Simulation summary

formula & symmetry & method & remark & lowest zone-center optical phonon frequency (negative if imaginary) [cm⁻¹] \\
\hline
YMoN3 & Ama2 & PET-OMat-S (machine-learned potential) & - & 73.74 \\
Ti3WRu4 & R-3m & SevenNet-0 (machine-learned potential) & - & 84.14 \\
Au3AgSn3 & R-3 & PET-MAD-S 1.6 (machine-learned potential) & - & 25.69 \\
LaIr2GeSi & I4mm & PET-OMAD-S (machine-learned potential) & - & 107.4 \\
TiNiCu2 & P21/m & SevenNet-0 (machine-learned potential) & doubtful: it relaxed to a cell whose proportions differ from the given one's by over 8% & 42.98 \\
BaNi3 & R-3m & SevenNet-l3i5 (machine-learned potential) & - & 57.58 \\
BaSr2Ca3 & P4/mmm & PET-MAD-S 1.6 (machine-learned potential) & doubtful: it relaxed to a cell whose proportions differ from the given one's by over 8% & 50.23 \\
CaLa5 & P4/mmm & DFT-PBEsol & - & 34.68 \\
SrScSb & P4/nmm & PET-OMat-S (machine-learned potential) & - & 69.05 \\
Zr2Ge & I4/mcm & PET-MAD-S 1.6 (machine-learned potential) & - & 110.1 \\
MnIr2Al3 & P4/mmm & DFT-PBEsol & - & 98.99 \\
Pb2RuBiO6 & P21/c & SevenNet-l3i5 (machine-learned potential) & not the ground state & 40.83 \\
FrZnI3 & Cmc21 & PET-MAD-S 1.6+D3(BJ) (machine-learned potential) & - & 19.37 \\
SrCaAg & C2/m & DFT-PBEsol & - & 60.07 \\
LaPTe & Pnma & DFT-PBEsol & - & 42.40 \\
HfPdNiAl & P-6m2 & DFT-PBEsol & - & 94.00 \\
Mg2ZrO4 & C2/m & rigid-ion Morse (force field) & - & 136.8 \\
HfPdZn4 & P4/mmm & DFT-PBEsol & - & 77.77 \\
YHBrI & P63mc & rVV10 & - & 18.39 \\
BaZnSe2 & Pnma & DFT-PBEsol & - & 36.14 \\
InBiTe2 & R3m & SevenNet-0 (machine-learned potential) & - & 44.24 \\
Ta5Mn4Fe & P4/mmm & DFT-PBEsol & - & 52.53 \\
SrRh2Ga2 & P4/nmm & MACE-MPA-0 (machine-learned potential) & - & 54.22 \\
MgZnGa & C2/m & DFT-PBEsol & - & 71.88 \\